Q: What does r2SCAN+rVV10 give for monoclinic C6H16I4N2Pb in No. 14?
A: The formation energy is -0.24 eV per atom.

Q: What does r2SCAN+rVV10 give for monoclinic CsPdI2Br6 in No. 5?
A: The formation energy is -0.53 eV per atom.

Q: What does DFT (r2SCAN) give for orthorhombic intermetallic Ta2Nb3Mo3 in No. 71?
A: The formation energy is -0.11 eV per atom.

Q: What does DFT (r2SCAN) give for tetragonal La2Ir3ZnSb4 (lanthanum iridium zinc antimonide) in No. 115?
A: The formation energy is -0.72 eV per atom.

Q: What does DFT (r2SCAN) give for monoclinic Li2Be2S3 (lithium beryllium sulfide) in No. 15?
A: The formation energy is -1.29 eV per atom.

Task: estimate the DFT (r2SCAN) result for tetragonal intermetallic Mg2RhGa8 in No. 123.
Answer: formation energy -0.18 eV per atom

Task: estimate the r2SCAN+rVV10 result for monoclinic K3Ag3Ta2Se8 (potassium silver tantalum selenide) in No. 15.
Answer: formation energy -0.90 eV per atom

Q: What does DFT (r2SCAN) give for cubic intermetallic YbMg in No. 221?
A: The formation energy is -0.10 eV per atom.

Q: What does DFT (r2SCAN) give for orthorhombic intermetallic Ca2Ag5Zn5 in No. 47?
A: The formation energy is -0.23 eV per atom.

Task: estimate the DFT (r2SCAN) result for Fe3Co4 in Cm.
Answer: formation energy -0.12 eV per atom

Q: What does DFT (r2SCAN) give for orthorhombic Ba2RhIrN2 (barium rhodium iridium nitride) in No. 47?
A: The formation energy is -0.62 eV per atom.

Q: What does DFT (r2SCAN) give for monoclinic Na5AgGe2S7 in No. 15?
A: The formation energy is -0.97 eV per atom.

Task: estimate the DFT (r2SCAN) result for orthorhombic RhGeTe in No. 61.
Answer: formation energy -0.52 eV per atom

Q: What does r2SCAN+rVV10 give for C22H14F2 in P-1?
A: The formation energy is -0.09 eV per atom.

Q: What does r2SCAN+U+rVV10 give for trigonal Rb3MnCr2Cl9 (rubidium manganese chromium chloride) in No. 164?
A: The formation energy is -1.80 eV per atom.

Task: estimate the DFT (r2SCAN) result for tetragonal intermetallic NiAu2Zn3 in No. 123.
Answer: formation energy -0.22 eV per atom

Task: estimate the r2SCAN+U result for triclinic Na2NiSi4O10 in No. 2.
Answer: formation energy -2.73 eV per atom

Task: estimate the r2SCAN+rVV10 result for triclinic C10H6BrN3S in No. 2.
Answer: formation energy 0.14 eV per atom

Task: estimate the r2SCAN+rVV10 result for triclinic K2Sb2Se3S in No. 1.
Answer: formation energy -0.82 eV per atom

Q: What does DFT (r2SCAN) give for tetragonal Sc2CrFe5B2 (scandium chromium iron boride) in No. 90?
A: The formation energy is -0.10 eV per atom.

Task: estimate the DFT (r2SCAN) result for trigonal intermetallic Pd7Cu4Ga in No. 164.
Answer: formation energy -0.22 eV per atom

Task: estimate the DFT (r2SCAN) result for tetragonal intermetallic BaPtZnIn2 in No. 129.
Answer: formation energy -0.61 eV per atom

Task: estimate the DFT (r2SCAN) result for cubic MnV4Se8 (manganese vanadium selenide) in No. 216.
Answer: formation energy -0.94 eV per atom

Q: What does DFT (r2SCAN) give for Cr2NiRh6 in C2/m?
A: The formation energy is -0.07 eV per atom.